Calculated properties

monoclinic HfO2, point defect Co_i, total magnetic moment 1 μB for q = -2 and 0 μB for q = -3 by HISS (remark: one charge is never the lowest (negative U); may be a broken-symmetry spin state; such values missed their lab check) → E_opt (vertical), electron photoionization to the conduction band from charge -3 1.20 eV
InGaZnO4 (P2/m, monoclinic), vanadium substituting for Ga, ordered-cation model, N↑ − N↓ equivalent to 1 μB at q = +1 and 2 μB at q = 0 by HISS (remark: such values missed their lab check) → E_opt (vertical), electron photoionization to the conduction band from charge 0 2.74 eV, vertical PL energy, valence band hole captured by the defect at q = 0 1.31 eV
beta-Si3N4 (P6_3/m, hexagonal), point defect V_N, on N bonded to 3 Si at 1.74 Å on average, magnetization 1 μB per cell at charge -2 and 0 μB per cell at charge -3 by DFT (r2SCAN) (remark: a lower electronic state was found; such energies were too low in their lab check) → E_opt (vertical), electron photoionization to the conduction band from charge -3 1.17 eV, vertical PL energy, valence band hole captured by the defect at q = -3 3.82 eV